formula, system, functional, remark, result
ZnO (P63mc) with Br on 2.78% of the O sites (1.2×10²¹ cm⁻³), "periodic array of neutral dopants, at the undoped r2SCAN lattice, site symmetry 3m", r2SCAN, not checked against measurements, mean nearest-neighbour distance of bromine 2.453 Å; minimum nearest-neighbor bond length d_min of Br 2.438 Å; longest first-neighbour distance around the bromine atom 2.499 Å; distance of Br from the ideal lattice position 0.08 Å; average distance from the original host atom to its nearest neighbors before substitution 1.973 Å
2H-WS2 (space group P63/mmc) with Br replacing 1.56% of the S atoms (5.7×10²⁰ cm⁻³), "bulk layered crystal, periodic array of neutral dopants, at the undoped r2SCAN+rVV10 lattice, site symmetry 3m", r²SCAN+rVV10, not checked against measurements, mean nearest-neighbour distance of bromine 2.625 Å; distance of Br from the ideal lattice position 0.27 Å; average distance from the original host atom to its nearest neighbors before substitution 2.409 Å